DFT-PBEsol gives m-HfO2 (-122) twin boundary (remark: from thin grains and few k-points, so it can be tenths of an eV off; the two grains' band edges are offset, which narrows the gap) a highest occupied level relative to the bulk VBM of 0.01 eV and a lowest unoccupied level relative to the bulk conduction band minimum of 0.11 eV.